First-principles data

r2SCAN+rVV10//rev-vdW-DF2 run on reaction Sc(acac)3(g) + 6 Al(C2H5)3(g) → Al3Sc(s) + 3 Al(C2H5)2(acac)(g) + 12 C2H4(g) + 6 H2(g), acac: acetylacetonate (remark: this method missed its lab check, putting depositions too far uphill) finished: ΔE_rxn (electronic) = 9.69 eV, reaction Gibbs energy at 200 °C with all gaseous species at partial pressures of 1 bar = -0.22 eV, reaction Gibbs energy at 300 °C with all gaseous species at partial pressures of 1 bar = -1.95 eV, reaction Gibbs energy at 400 °C with all gaseous species at partial pressures of 1 bar = -3.66 eV
optB88-vdW//rev-vdW-DF2 run on reaction Ru(C6H6)(chd)(g) + SiCl4(g) + H2(g) → RuSi(s) + 2 C6H6(g) + 4 HCl(g), chd: 1,3-cyclohexadiene (remark: this method missed its lab check, putting depositions too far uphill) finished: ΔE_rxn (electronic) = 0.93 eV, reaction Gibbs energy at 200 °C with all gaseous species at partial pressures of 1 bar = -1.39 eV, reaction Gibbs energy at 300 °C with all gaseous species at partial pressures of 1 bar = -1.83 eV, reaction Gibbs energy at 400 °C with all gaseous species at partial pressures of 1 bar = -2.26 eV
rev-vdW-DF2 run on reaction Ir(C2H4)2Cp(g) + 49/4 O2(g) → Ir(s) + 9 CO2(g) + 13/2 H2O(g) (remark: this method missed its lab check, putting depositions too far uphill) finished: ΔE_rxn (electronic) = -52.36 eV, reaction Gibbs energy at 200 °C with all gaseous species at partial pressures of 1 bar = -53.23 eV, reaction Gibbs energy at 300 °C with all gaseous species at partial pressures of 1 bar = -53.48 eV, reaction Gibbs energy at 400 °C with all gaseous species at partial pressures of 1 bar = -53.74 eV
optB88-vdW//rev-vdW-DF2 run on the reaction Mo(CH2CHCHCH2)3(g) + 3 CH3CH2OH(g) → Mo(s) + 3 CH3CHO(g) + 6 C2H4(g) (remark: this method missed its lab check, putting depositions too far uphill) finished: ΔE_rxn (electronic) = 2.63 eV, reaction Gibbs energy at 200 °C with all gaseous species at partial pressures of 1 bar = -2.11 eV, reaction Gibbs energy at 300 °C with all gaseous species at partial pressures of 1 bar = -2.98 eV, reaction Gibbs energy at 400 °C with all gaseous species at partial pressures of 1 bar = -3.85 eV